Task: estimate the PBEsol result for the neutral Va$_{\mathrm{O}}$ defect (3-fold site) in dimagnesium silicate in Pbam (28-atom supercell).
Answer: average nearest-neighbor outward relaxation at the defect site -0.037 Å and largest atomic shift in the host crystal 0.068 Å

Q: What does r2SCAN give for the neutral Va$_{\mathrm{H}}$ defect in CaGaGeH in P3m1 (36-atom supercell)?
A: The average nearest-neighbor outward relaxation at the defect site is -0.144 Å and the largest atomic shift in the host crystal is 0.144 Å.

Q: What does PBEsol give for the neutral Nb$_{\mathrm{Sb}}$ defect in Li$_2$SbNbO$_6$ in R3 (40-atom supercell)?
A: The average nearest-neighbor outward relaxation at the defect site is -0.009 Å and the largest atomic shift in the host crystal is 0.073 Å.

Q: What does PBEsol give for the neutral Va$_{\mathrm{Mo}}$ defect in ZrMoN$_2$ in P3m1 (-0.5% biaxial strain in the (0001) plane of the ordered structure, 36-atom supercell)?
A: The average nearest-neighbor outward relaxation at the defect site is 0.127 Å and the largest atomic shift in the host crystal is 0.147 Å.

Q: What does PBE give for a neutral Ge-on-Si antisite (site 2 of 3) in Sn2Si3Ge5 in Cm (30-atom cell)?
A: The average nearest-neighbor outward relaxation at the defect site is 0.051 Å and the largest atomic shift in the host crystal is 0.053 Å.

Q: What does PBE give for the neutral Sb$_{\mathrm{As}}$ defect (site 1 of 2) in Ga$_4$PAs$_2$Sb in Pm (-2.4% biaxial strain in the (001) plane of the ordered structure, 32-atom supercell)?
A: The average nearest-neighbor outward relaxation at the defect site is 0.133 Å and the largest atomic shift in the host crystal is 0.151 Å.

Task: estimate the PBE result for the neutral Va$_{\mathrm{Ti}}$ defect in HfTiSi$_4$ in Amm2 (30-atom supercell).
Answer: average nearest-neighbor outward relaxation at the defect site -0.094 Å and largest atomic shift in the host crystal 0.158 Å

Task: estimate the LDA result for the neutral Va$_{\mathrm{O}}$ defect (site 6 of 6) in Ba$_2$SrTi$_3$O$_9$ in P4mm (30-atom supercell).
Answer: average nearest-neighbor outward relaxation at the defect site 0.173 Å and largest atomic shift in the host crystal 0.216 Å

Task: estimate the PBEsol result for the neutral Va$_{\mathrm{Ni}}$ defect in KNi$_2$Se$_2$ in I4/mmm (25-atom supercell).
Answer: average nearest-neighbor outward relaxation at the defect site -0.020 Å and largest atomic shift in the host crystal 0.044 Å

Q: What does PBE+D3(BJ) give for the neutral Va$_{\mathrm{Se}}$ defect (site 3 of 3) in W$_4$S$_5$Se$_3$ in P3m1 (36-atom supercell)?
A: The average nearest-neighbor outward relaxation at the defect site is -0.079 Å and the largest atomic shift in the host crystal is 0.092 Å.

Task: estimate the PBEsol result for the neutral Va$_{\mathrm{Cu}}$ defect (16-fold site) in ZrCu$_5$ in F-43m (24-atom supercell).
Answer: average nearest-neighbor outward relaxation at the defect site 0.004 Å and largest atomic shift in the host crystal 0.026 Å

Task: estimate the PBEsol result for a neutral As vacancy (site 5 of 5) in In2Ga8As5Sb5 in P1 (40-atom cell).
Answer: average nearest-neighbor outward relaxation at the defect site -0.284 Å and largest atomic shift in the host crystal 0.904 Å